compound & space group & method & calculated smallest direct gap [eV] \\
\hline
orthorhombic Cd$_3$BeS$_2$Se$_2$ & Cmm2, #35 & PBEsol+D3(BJ) & 1.262 \\